K₃NbSe₄ (Pnma) was studied in r²SCAN+rVV10, where its magnetic moment equals 0.00 μB per atom.
CaCo2Si2 (I4/mmm) was studied in PBEsol, where its magnetic moment equals 0.00 μB per atom.
Within r²SCAN+rVV10, BaB4O7 (R-3) is found to have a magnetic moment of 0.00 μB per atom.
LiPtH2 (I41/amd) was studied in r2SCAN, where its magnetic moment equals 0.00 μB per atom.
Within r²SCAN+D4, rhombohedral Sb₂Te₃ (R3̄m) is found to have a magnetic moment of 0.00 μB per atom.
Within PBE, Ca₂ZnAlGe₂ (P6̄m2) is found to have a magnetic moment of 0.00 μB per atom.
YIrBi (F4̄3m) was studied in r2SCAN, where its magnetic moment equals 0.00 μB per atom.
KNa2BP2 (Pnnm) was studied in r²SCAN+rVV10, where its magnetic moment equals 0.00 μB per atom.
Within r2SCAN, AcB₆ (P6/mmm) is found to have a magnetic moment of 0.00 μB per atom.
Within optB86b-vdW, CdI2 (Pmma) is found to have a magnetic moment of 0.00 μB per atom.
KAuTe₂ (P4/mbm) was studied in r²SCAN+rVV10, where its magnetic moment equals 0.00 μB per atom.
BiAuO₂ (C2/c) was studied in r²SCAN+D4, where its magnetic moment equals 0.00 μB per atom.
Within HSE06, HgSiO₃ (R3̄) is found to have a magnetic moment of 0.00 μB per atom.
Within PBEsol, CaTe₃ (P4/mmm) is found to have a magnetic moment of 0.00 μB per atom.
Within r2SCAN, Y4AsSe3 (I4/mmm) is found to have a magnetic moment of 0.00 μB per atom.
CsPbH₃ (Pm3̄m) was studied in r²SCAN+rVV10, where its magnetic moment equals 0.00 μB per atom.
LaAuOF₂ (Pnma) was studied in r2SCAN, where its magnetic moment equals 0.00 μB per atom.
Si2HI (P3m1) was studied in r²SCAN+rVV10, where its magnetic moment equals 0.00 μB per atom.
Within r2SCAN, inverse spinel Zn2SnO4 (Imma) is found to have a magnetic moment of 0.00 μB per atom.
Within r2SCAN, NiRhP (P6̄2m) is found to have a magnetic moment of 0.00 μB per atom.
chalcopyrite LiInTe₂ (I4̄2d) was studied in r²SCAN+rVV10, where its magnetic moment equals 0.00 μB per atom.
Within r²SCAN+rVV10, K₃Au₂C₆ (P3̄m1) is found to have a magnetic moment of 0.00 μB per atom.
Within PBEsol, LaY₂Co₂ (R3̄m) (remark: the magnetic order is undecided) is found to have a magnetic moment of 0.12 μB per atom.
SrBe₃O₄ (P6̄2c) was studied in r2SCAN, where its magnetic moment equals 0.00 μB per atom.
Within r2SCAN, CsLaCdTe₃ (Cmcm) is found to have a magnetic moment of 0.00 μB per atom.
Within HSE06, CaSn₂As₂ (P3̄m1) is found to have a magnetic moment of 0.00 μB per atom.
Within r²SCAN+rVV10, Sr₂C₆P (P6̄m2) is found to have a magnetic moment of 0.00 μB per atom.
Within r2SCAN, Ca₂SiO₄ (Pna2₁) is found to have a magnetic moment of 0.00 μB per atom.
HgSO₄ (P4̄2c) was studied in HSE06+D3, where its magnetic moment equals 0.00 μB per atom.
TaI₂Cl₂ (Immm) was studied in r²SCAN+D4, where its magnetic moment equals 0.00 μB per atom.
Within r²SCAN+rVV10, CsPO3 (P21/c) is found to have a magnetic moment of 0.00 μB per atom.
KIn₂F₇ (Cmmm) was studied in r2SCAN, where its magnetic moment equals 0.00 μB per atom.